Computed values

1. magnesium oxide: the study of doping limits (r2SCAN, against HSE06's band edges) lowest Fermi level attainable by p-type doping, referenced to the VBM 0.11 eV, n-type Fermi-level pinning position below the conduction band edge 0.57 eV, min(n-type doping limit below CBM, p-type doping limit above VBM) 0.11 eV
2. Rb2SnO2 [P212121]: the study of doping limits (r2SCAN, against HSE06's band edges) lowest Fermi level attainable by p-type doping, referenced to the VBM 0.06 eV
3. tetragonal AgZnGaTe$_{3}$ [I$\bar{4}$2d, No. 122]: the study of doping limits (r2SCAN+rVV10, against HSE06's band edges) lowest Fermi level attainable by p-type doping, referenced to the VBM 0.13 eV, n-type Fermi-level pinning position below the conduction band edge 0.621 eV
4. rhombohedral In$_{2}$TeS$_{2}$ [R3m, No. 160]: the study of doping limits (r2SCAN+rVV10, against HSE06's band edges) lowest Fermi level attainable by p-type doping, referenced to the VBM 0.38 eV, n-type Fermi-level pinning position below the conduction band edge -0.16 eV
5. delafossite LaCuO2 [R-3m]: the study of doping limits (r2SCAN, against HSE06's band edges) lowest Fermi level attainable by p-type doping, referenced to the VBM 0.48 eV
6. rhombohedral KHoTe$_{2}$ [R$\bar{3}$m, No. 166]: the study of doping limits (r2SCAN+rVV10, against HSE06's band edges) lowest Fermi level attainable by p-type doping, referenced to the VBM -0.44 eV, n-type Fermi-level pinning position below the conduction band edge -0.74 eV
7. tetragonal AgZn$_{2}$InTe$_{4}$ [I$\bar{4}$, No. 82]: the study of doping limits (r2SCAN, against HSE06's band edges) lowest Fermi level attainable by p-type doping, referenced to the VBM 0.22 eV, n-type Fermi-level pinning position below the conduction band edge 0.17 eV
8. orthorhombic BiOS [Cmce, No. 64]: the study of doping limits (r2SCAN, against HSE06's band edges) lowest Fermi level attainable by p-type doping, referenced to the VBM -0.15 eV, n-type Fermi-level pinning position below the conduction band edge 1.13 eV
9. orthorhombic zirconium nitride fluoride [Pmmn, No. 59]: the study of doping limits (r2SCAN, against HSE06's band edges) lowest Fermi level attainable by p-type doping, referenced to the VBM 1.39 eV
10. stannite copper cadmium tin sulfide [I$\bar{4}$2m, No. 121]: the study of doping limits (r2SCAN+rVV10, against HSE06's band edges) lowest Fermi level attainable by p-type doping, referenced to the VBM 0.18 eV, n-type Fermi-level pinning position below the conduction band edge 0.31 eV
11. rhombohedral GaAlAsP [R3m, No. 160]: the study of doping limits (r2SCAN, against HSE06's band edges) lowest Fermi level attainable by p-type doping, referenced to the VBM -0.55 eV, n-type Fermi-level pinning position below the conduction band edge -0.23 eV, min(n-type doping limit below CBM, p-type doping limit above VBM) -0.55 eV
12. Cu2ZnSiTe4 [I-4]: the study of doping limits (r2SCAN, against HSE06's band edges) lowest Fermi level attainable by p-type doping, referenced to the VBM -0.08 eV, n-type Fermi-level pinning position below the conduction band edge 0.822 eV
13. hexagonal ordered GaSe$_{0.75}$S$_{0.25}$ [P6$_{3}$mc, No. 186]: the study of doping limits (r2SCAN+rVV10, against HSE06's band edges) lowest Fermi level attainable by p-type doping, referenced to the VBM -1.10 eV
14. rhombohedral AlSiSe [R$\bar{3}$m, No. 166]: the study of doping limits (r2SCAN+rVV10, against HSE06's band edges) lowest Fermi level attainable by p-type doping, referenced to the VBM -0.61 eV
15. orthorhombic ZnAlON [Pmn2$_{1}$, No. 31]: the study of doping limits (r2SCAN, against HSE06's band edges) lowest Fermi level attainable by p-type doping, referenced to the VBM 2.05 eV
16. tetragonal Cu$_{2}$BeSiTe$_{4}$ [I$\bar{4}$, No. 82]: the study of doping limits (r2SCAN+rVV10, against HSE06's band edges) lowest Fermi level attainable by p-type doping, referenced to the VBM -0.17 eV, n-type Fermi-level pinning position below the conduction band edge 0.80 eV